DFT results

AlKH2F2 (#127)
functional: r²SCAN+rVV10
formation energy: -1.94 eV/atom

SrCaTe2O6 (#14)
functional: r2SCAN
formation energy: -2.09 eV/atom

K3LuP2O8 (#164)
functional: r2SCAN
formation energy: -2.80 eV/atom

Ba2(BH4)Br3 (R3m)
functional: r²SCAN+rVV10
formation energy: -1.40 eV/atom

YRhBi (F-43m)
functional: r²SCAN+rVV10
formation energy: -0.84 eV/atom

Nb2PdSe5 (#12)
functional: r²SCAN+rVV10
formation energy: -0.86 eV/atom

TlGaB2O6 (#148)
functional: r2SCAN
formation energy: -2.03 eV/atom

Hg3Y (#194)
functional: r2SCAN
formation energy: -0.42 eV/atom

TiCa2O4 (#61)
functional: PBEsol
formation energy: -3.17 eV/atom

SiO2 (#31)
functional: r²SCAN+rVV10
formation energy: -3.03 eV/atom
measured: SiO2 (cristobalite): formation enthalpy -909.5 kJ/mol (298 K)

CdBaSbH (#156)
functional: r2SCAN
formation energy: -0.77 eV/atom

PtThSi (#187)
functional: r2SCAN
formation energy: -1.25 eV/atom

ReZrSc (#107)
functional: r²SCAN+rVV10
formation energy: -0.10 eV/atom

Al3Pd2Y (#191)
functional: r2SCAN
formation energy: -0.90 eV/atom

PtCu2Br6 (#162)
functional: r²SCAN+rVV10
formation energy: -0.32 eV/atom

SrCaN (P-3m1)
functional: r2SCAN
formation energy: -0.77 eV/atom